First-principles data

According to RPBE on rescaled r2SCAN geometries, $\mathrm{F_{i}}$ in Al$_3$Sc (Pm$\bar{3}$m, No. 221) (at 1 bar F$_2$, assuming no compound formation) (remark: not checked against measurements; beyond the dilute limit, so only a formal value) has a common logarithm of the equilibrium F-to-host atom ratio in solid solution at 100 °C of 17.7, a common logarithm of the equilibrium F-to-host atom ratio in solid solution at 400 °C of 8.2 and a common logarithm of the equilibrium F-to-host atom ratio in solid solution at 800 °C of 3.9.
According to r²SCAN, $\mathrm{F_{i}}$ in W (Pm$\bar{3}$n, No. 223) (HF and H$_2$ partial pressures of 1 bar each, compound formation neglected) (remark: not checked against measurements) has a common logarithm of the equilibrium F-to-host atom ratio in solid solution at 100 °C of -69.5, a common logarithm of the equilibrium F-to-host atom ratio in solid solution at 400 °C of -40.7 and a common logarithm of the equilibrium F-to-host atom ratio in solid solution at 800 °C of -27.2.
According to RPBE on rescaled r2SCAN geometries, interstitial F in RhAl (Pm-3m) (under 1 bar of F2, if no compound forms) (remark: not checked against measurements) has a common logarithm of the equilibrium F-to-host atom ratio in solid solution at 100 °C of -19.9, a common logarithm of the equilibrium F-to-host atom ratio in solid solution at 400 °C of -12.9 and a common logarithm of the equilibrium F-to-host atom ratio in solid solution at 800 °C of -9.6.
At the RPBE on rescaled r2SCAN geometries level, F trapped at a vacancy in Cu (Fm-3m) (vacancies in equilibrium, under 1 bar each of HF and H2, if no compound forms) (remark: not checked against measurements; it has a very soft mode at the vacancy, so its vibrations are rough) shows a common logarithm of the equilibrium F-to-host atom ratio in solid solution at 100 °C of -31.2, a common logarithm of the equilibrium F-to-host atom ratio in solid solution at 400 °C of -18.2 and a common logarithm of the equilibrium F-to-host atom ratio in solid solution at 800 °C of -12.1.
At the r²SCAN level, $\mathrm{F_{i}}$ in TiSi$_2$ (Fddd, No. 70) (at 1 bar F$_2$, assuming no compound formation) (remark: not checked against measurements) shows a common logarithm of the equilibrium F-to-host atom ratio in solid solution at 100 °C of -2.0, a common logarithm of the equilibrium F-to-host atom ratio in solid solution at 400 °C of -2.9 and a common logarithm of the equilibrium F-to-host atom ratio in solid solution at 800 °C of -3.2.
At the r2SCAN+rVV10 on rescaled r2SCAN geometries level, the F–vacancy complex in Ru (P6$_3$/mmc, No. 194) (equilibrium vacancies, 1 bar HF + 1 bar H$_2$, compound formation excluded) (remark: not checked against measurements) shows a common logarithm of the equilibrium F-to-host atom ratio in solid solution at 100 °C of -64.5, a common logarithm of the equilibrium F-to-host atom ratio in solid solution at 400 °C of -37.5 and a common logarithm of the equilibrium F-to-host atom ratio in solid solution at 800 °C of -25.0.
According to r2SCAN+rVV10 on rescaled r2SCAN geometries, the F–vacancy complex in Ta (Im$\bar{3}$m, No. 229) (vacancies in thermal equilibrium, F$_2$ partial pressure of 1 bar, neglecting compound formation) (remark: not checked against measurements; beyond the dilute limit, so only a formal value) has a common logarithm of the equilibrium F-to-host atom ratio in solid solution at 100 °C of 5.5, a common logarithm of the equilibrium F-to-host atom ratio in solid solution at 400 °C of 1.7 and a common logarithm of the equilibrium F-to-host atom ratio in solid solution at 800 °C of -0.1.
At the r²SCAN level, interstitial F in CoAl (Pm-3m) (under 1 bar each of HF and H2, if no compound forms) (remark: not checked against measurements; run without spin, though r2SCAN would give the crystal moments) shows a common logarithm of the equilibrium F-to-host atom ratio in solid solution at 100 °C of -61.0, a common logarithm of the equilibrium F-to-host atom ratio in solid solution at 400 °C of -35.6 and a common logarithm of the equilibrium F-to-host atom ratio in solid solution at 800 °C of -23.8.
According to PBEsol on rescaled r2SCAN geometries, $\mathrm{F_{i}}$ in Ti$_2$N (P4$_2$/mnm, No. 136) (at 1 bar F$_2$, assuming no compound formation) (remark: not checked against measurements; beyond the dilute limit, so only a formal value) has a common logarithm of the equilibrium F-to-host atom ratio in solid solution at 100 °C of 29.3, a common logarithm of the equilibrium F-to-host atom ratio in solid solution at 400 °C of 14.4 and a common logarithm of the equilibrium F-to-host atom ratio in solid solution at 800 °C of 7.6.
According to r²SCAN, $\mathrm{F_{i}}$ in NbAl$_3$ (I4/mmm, No. 139) (at 1 bar F$_2$, assuming no compound formation) (remark: not checked against measurements; beyond the dilute limit, so only a formal value) has a common logarithm of the equilibrium F-to-host atom ratio in solid solution at 100 °C of 5.1, a common logarithm of the equilibrium F-to-host atom ratio in solid solution at 400 °C of 1.0 and a common logarithm of the equilibrium F-to-host atom ratio in solid solution at 800 °C of -0.8.
At the PBEsol on rescaled r2SCAN geometries level, interstitial F in PtAl2 (Fm-3m) (under 1 bar of F2, if no compound forms) (remark: not checked against measurements; a lower, broken-up form of the interstitial isn't counted; beyond the dilute limit, so only a formal value) shows a common logarithm of the equilibrium F-to-host atom ratio in solid solution at 100 °C of 16.3, a common logarithm of the equilibrium F-to-host atom ratio in solid solution at 400 °C of 7.6 and a common logarithm of the equilibrium F-to-host atom ratio in solid solution at 800 °C of 3.6.
At the r²SCAN level, $\mathrm{F_{i}}$ in TiSi (Pnma, No. 62) (at 1 bar F$_2$, assuming no compound formation) (remark: not checked against measurements) shows a common logarithm of the equilibrium F-to-host atom ratio in solid solution at 800 °C of -2.1.